{"compound": "AgPd₂W", "space_group": "P4/mmm, #123", "system": "(001) plane strained biaxially by +1.5%, remaining dimensions unchanged", "method": "EAM (force field)", "wavenumber of the lowest-lying optical phonon at the Brillouin zone centre (negative if imaginary) [cm⁻¹]": 64.56}
{"compound": "ZnCd₅MgTe₇", "space_group": "R3m, #160", "method": "HSEsol", "calculated E_g [eV]": 1.53}